Calculated properties

Cu-for-Mo substitution at the (112)[1-10] symmetric tilt grain boundary in MoSi2 with the C11b structure, A = 0.82 nm² per solute; r²SCAN (remark: not checked against measurements); effect of solute on work of separation, per solute atom, Rice-Wang (positive = cohesion-enhancing, negative = embrittling), ground-state solute site on either fracture surface -2.11 eV; Δ(2γ_int), solute at its most stable site on either fracture surface -0.41 J m⁻²; free surface segregation energy E_seg (bulk MoSi2 substitutional reference, solute in its lowest-energy site on either fracture surface, exothermic negative) -2.76 eV
anatase TiO2 (I41/amd), Al on Ti's site next to a vacancy of O, charge +2, spin 1/2, about C1 symmetry; PBEsol on HSE06 geometries (remark: the defect's images may have set the spin's place); net unpaired spin on all aluminum atoms combined 0.00 electrons; net unpaired spin on all oxygen atoms combined 1.07 electrons; net unpaired spin on all titanium atoms combined -0.07 electrons
hcp Ru(0001) / L12 Al3Zr(111) junction, layers listed bottom to top, 13:3 commensurate supercell, up to 1.3% strain, close-packed directions misaligned by 16° between successive crystals; r²SCAN (remark: an idealized interface); Bader charge per area on the lower Ru (positive = electron loss) -9.1 e/nm²; upper-Al3Zr net Bader charge per unit area 9.1 e/nm²
reaction SiH3F(a) → SiH3(a) + F(a) on RhSi(011) in the MnP structure with Si termination (axes b < a < c); r²SCAN+rVV10//rev-vdW-DF2 (remark: the same calculation in rev-vdW-DF2 missed its lab check; only an estimate, as no saddle converged); forward barrier E_a,fwd, referenced to the adsorbed reactant 0.32 eV; transition-state energy relative to the gas-phase reactant -0.57 eV
hydroxylated wurtzite ZnO(0001) with 5.6 nm⁻² bridging OH, dosed to an adsorbed HF coverage of 3.7 nm⁻², surface unit cell of 1.08 nm²; r²SCAN+rVV10 (remark: a rebuilt layer, which a real surface needn't reach; the polar slab has an unscreened field); VBM of the upper half of the slab vs. vacuum -6.59 eV; E_LUMO − E_vac for the upper half of the slab -4.91 eV
H-covered Si(001)-2×1, reaction PH3(g) + H* → PH2* + H2(g) (exchange with a surface group; the two bonds swap partners) at a surface Ge atom next to Si, surface cell area 2.36 nm²; rev-vdW-DF2//r²SCAN+rVV10 (remark: not checked against measurements); activation barrier relative to the adsorbed state 1.96 eV; ΔE_TS with reactants at infinite separation as reference 1.76 eV; reverse activation barrier measured from the adsorbed final state 2.15 eV; overall reaction barrier, maximum energy rise from any state to a subsequent state, including product desorption 1.96 eV
a 4-atom Ru cluster on monolayer WSe2, lowest form found, unreacted with the surface; GGA-PBEsol (remark: the same calculation in r2SCAN+rVV10 missed its lab check); energy gain per atom on clustering of isolated adatoms (positive if clustering is favorable) 1.44 eV; dissociation energy for loss of one atom as an isolated adatom 2.70 eV; ΔE per atom relative to bulk metal 3.26 eV; per-atom atomization energy of the supported cluster, to free atoms and the bare surface 4.51 eV
Cl-substituted α-quartz SiO2(0001) (2.8 O nm⁻² removed from the clean siloxane surface, 2 Cl added per O removed), surface unit cell of 1.44 nm²; r²SCAN+rVV10 (remark: a rebuilt layer, which a real surface needn't reach); VBM of the upper half of the slab vs. vacuum -8.28 eV; E_LUMO − E_vac for the upper half of the slab -2.32 eV
amorphous oxide of In and Zn in the atomic ratio 1:5, Zn atom (bonded to 4 O at 1.92 to 2.12 Å) (the higher in coupling of 2 such), defect-free, melt-quenched sample 1; LAK on r²SCAN geometries (remark: such values missed their lab check; a learned potential made the glass); ⁶⁷Zn NMR quadrupolar coupling parameter C_Q 23.6 MHz
TaN (P-6m2), WC-type structure, in tension along [10-10], other stresses relaxed; GGA-PBEsol (remark: the same calculation in r2SCAN missed its lab check); ideal tensile strength σ_ideal at the first Cauchy stress maximum 67.1 GPa
NiSi (Pnma), In migration by the vacancy mechanism, on Si's site, paired with a vacancy of Si, axes b < a < c; r²SCAN; QTAIM charge of In in the ground-state configuration 0.60 e; magnetic moment of In in the lowest-energy state 0.0 μB; ground-state relaxation volume 3.4 Å^3; shortest In-Ni distance in the lowest-energy state 2.42 Å; shortest In-Si distance in the lowest-energy state 2.69 Å
organosilica glass (SiCOH) with equimolar CH3 and Si (model composition Si22C22O33H66), reaction Si-O + HBr → Si-Br + H-O of one molecule with one Si-O bond, at one 1.65 Å bond picked for a low product, with the attacked Si bonded to 3 O and 1 C, and the leaving O to 2 Si at an angle of 128° to the bond, in the product; r²SCAN+rVV10 (remark: the glass is a bond-switching model); Si···O separation of the attacked centre and the leaving atom 3.79 Å; Si–Br distance (attacked atom to the molecule's Br) 2.25 Å; distance d(Br–H) between the molecule's Br and the H being transferred 2.61 Å; O(leaving)–H(transferred) distance 0.97 Å
reaction Al(N(CH3)2)(CH3)* → Al(N(CH3)2)* + CH3* on Mo(111); rev-vdW-DF2 (remark: this method missed its lab check); forward barrier E_a,fwd, referenced to the adsorbed reactant 0.41 eV
gas-phase reaction PCl2(NMe2) → PCl2 + NMe2; a collision-limit estimate on r²SCAN-D4//PBE0-D3(BJ) (remark: not checked against measurements); maximum possible log10 k∞ at 200 °C, k∞ in s⁻¹ -10.8; maximum possible log10 k∞ at 300 °C, k∞ in s⁻¹ -5.6; maximum possible log10 k∞ at 400 °C, k∞ in s⁻¹ -1.9
amorphous oxide of In and Zn in the atomic ratio 1:2, In atom (with a share of the trapped electrons; neighbours O at 2.08, 2.09 and 2.14 Å; nearest metal Zn at 2.77 Å; 1.24 Å from the defect) at an O vacancy (charge 0; the missing O was bonded to 3 In and 1 Zn; nearest metals In at 1.2 Å, Zn at 2.1 Å, In at 2.3 Å, In at 3.1 Å and In at 3.2 Å); HSE06 on r²SCAN geometries (remark: such values missed their lab check, which had only other elements; a learned potential made the glass; the structure isn't a minimum in HSE06); ¹¹⁵In quadrupole coupling C_Q (eQV_zz/h) -178 MHz; electric-field-gradient (EFG) asymmetry η 0.65
Hf0.5Zr0.5O2:Ga,Sc (P21/c monoclinic), Ga on 6.25% and Sc on 6.25% of cation sites, compensating vacancies on 3.12% of O sites, unstressed, disorder represented by a single Hf14Zr14Ga2Sc2O62 quasirandom cell; GGA-PBEsol; direction-averaged clamped-strain static permittivity 19.3; smallest eigenvalue of the static ε_r tensor at zero strain change 16.4; intermediate principal low-frequency dielectric constant at constant strain, ionic plus electronic 19.6; maximum principal value of the clamped static dielectric tensor (constant strain) 21.8